Computed values

HSE06 predicts that Cd substituting for Sc (site 2 of 2) in Sc3ZrGa12 in P4/mmm (1 in 6) has a substitution energy of 3.1 eV.
LAK predicts that P substituting for N in Ba3ZnN2O in P4/mmm (1 in 8) (remark: doubtful: it includes the strain energy of another functional's geometry) has a substitution energy of -0.5 eV.